Task: estimate the HSE06 result for Cu<sub>2</sub>AlBS<sub>4</sub> (#1).
Answer: formation energy from the elements -0.63 eV per atom

Q: What does PBEsol give for Ag<sub>3</sub>Au<sub>3</sub>Sn<sub>2</sub> (#160)?
A: The formation energy from the elements is -0.07 eV per atom.

Task: estimate the r2SCAN result for Cs2NaInClF5 (I4mm).
Answer: formation energy from the elements -2.80 eV per atom

Task: estimate the r2SCAN result for YSi2 (Cmcm).
Answer: formation energy from the elements -0.52 eV per atom

Task: estimate the r2SCAN+rVV10 result for Sb<sub>2</sub>Se<sub>2</sub>S (#160).
Answer: formation energy from the elements -0.27 eV per atom

Q: What does PBEsol give for Cs<sub>2</sub>CdPb (#63)?
A: The formation energy from the elements is -0.18 eV per atom.

Task: estimate the PET-MAD-S 1.6 (machine-learned potential) result for NaTlAs (#12).
Answer: formation energy from the elements -0.30 eV per atom

Task: estimate the PET-OMat-S (machine-learned potential) result for InGaSe2 (P4/mmm).
Answer: formation energy from the elements -0.39 eV per atom

Task: estimate the MACE-MPA-0 (machine-learned potential) result for ZrAu<sub>2</sub>Al (#194).
Answer: formation energy from the elements -0.56 eV per atom

Q: What does r2SCAN give for Ga<sub>5</sub>AlAs<sub>4</sub>Sb<sub>2</sub> (#156)?
A: The formation energy from the elements is -0.35 eV per atom.

Q: What does optB86b-vdW give for CoCu (#221)?
A: The formation energy from the elements is 0.27 eV per atom.

Task: estimate the r2SCAN+rVV10 result for GeTiS2Te2 (P-3m1, trigonal).
Answer: formation energy from the elements -0.55 eV per atom

Q: What does r2SCAN give for MgAgAlSe<sub>3</sub> (#8)?
A: The formation energy from the elements is -0.96 eV per atom.

Q: What does HSE06 give for TiSn<sub>3</sub>S<sub>7</sub>Te (#156) (remark: doubtful: it includes the strain energy of another functional's geometry)?
A: The formation energy from the elements is -0.56 eV per atom.

Q: What does HSE06 give for CsTaBr<sub>3</sub> (#194) (remark: doubtful: it includes the strain energy of another functional's geometry)?
A: The formation energy from the elements is -1.08 eV per atom.

Q: What does r2SCAN+rVV10 give for Pd<sub>3</sub>InSn<sub>2</sub> (#99)?
A: The formation energy from the elements is -0.41 eV per atom.